Calculations on Al<sub>5</sub>Ni<sub>2</sub>RuTi<sub>2</sub> (110) (#123) (d<sub>slab</sub> = 8.2 Å) with DFT (PBEsol) yield a specific surface energy of 1.93 J/m².
With HSE06 hybrid DFT, we obtain for Cu<sub>2</sub>Nb (10-10) (#194) (d<sub>slab</sub> = 4.2 Å) (remark: doubtful: it includes the strain energy of another functional's geometry) a specific surface energy of 1.67 J/m².
Calculations on the (110) surface of Zr3Mn2Au (P4/mmm) (8.9 Å film) with DFT (PBEsol) yield a specific surface energy of 1.91 J/m².
Calculations on PdRh<sub>4</sub>Ti<sub>5</sub> (110) (#123) (d<sub>slab</sub> = 8.2 Å) with HSE06 hybrid DFT (remark: doubtful: it includes the strain energy of another functional's geometry) yield a specific surface energy of 1.87 J/m².
With vdW-DF2, we obtain for CrHfSi (001) (#62) (d<sub>slab</sub> = 11.7 Å) (remark: doubtful: it includes the strain energy of another functional's geometry) a specific surface energy of 2.02 J/m².
With r2SCAN meta-GGA, we obtain for TaAsTe (100) (#71) (d<sub>slab</sub> = 3.6 Å) a specific surface energy of 0.89 J/m².
Calculations on CuPt<sub>3</sub>Mn (001) (#63) (d<sub>slab</sub> = 5.8 Å) with HSE12s (remark: not the ground state; doubtful: it includes the strain energy of another functional's geometry) yield a specific surface energy of 1.81 J/m².
With HSE06 hybrid DFT, we obtain for Ga<sub>5</sub>Rh<sub>2</sub> (001) (#15) (d<sub>slab</sub> = 10.7 Å) (remark: doubtful: it includes the strain energy of another functional's geometry) a specific surface energy of 1.35 J/m².
Calculations on anatase titanium dioxide (110) (d<sub>slab</sub> = 5.3 Å) with DFT-LDA yield a specific surface energy of 1.34 J/m². Experimentally, TiO2 (anatase, I41/amd) has a mean surface energy of 0.7 J/m².
With r2SCAN+rVV10+SOC, we obtain for Ga<sub>3</sub>InP<sub>3</sub>Sb (11-20) (#156) (d<sub>slab</sub> = 10.1 Å) (remark: doubtful: it includes the strain energy of another functional's geometry) a specific surface energy of 0.65 J/m².
Calculations on CoIr (010) (#62) (d<sub>slab</sub> = 8.4 Å) with r2SCAN meta-GGA yield a specific surface energy of 2.21 J/m².
With optB88-vdW, we obtain for GaNi<sub>4</sub>Ta (100) (#12) (d<sub>slab</sub> = 4.2 Å) (remark: doubtful: it includes the strain energy of another functional's geometry) a specific surface energy of 2.12 J/m².